First-principles data

We ran r²SCAN+rVV10 on the antipolar Pbca phase of Hf$_{0.5}$Zr$_{0.5}$O$_{2}$ (epitaxially strained to the (111) plane of the polar phase at -1% biaxial strain, in its own lowest-energy orientation, single Hf$_{16}$Zr$_{16}$O$_{64}$ SQS) and found that its mean q$_{B}$(Hf) is 2.73 e, its mean q$_{B}$(Zr) is 2.69 e and its mean q$_{B}$(O) is -1.35 e.